DFT results

crystal  symmetry  theory  result
Ag2Al2Te3Se  C2  HSE06+D3  calculated smallest direct gap 2.20 eV; calculated band gap with SOC 2.04 eV; calculated density 5.47 g/cm^3; energy relative to competing phases 21 meV/atom
trigonal Na₄Ti₅O₁₂  P3̄  HSE06  calculated smallest direct gap 4.25 eV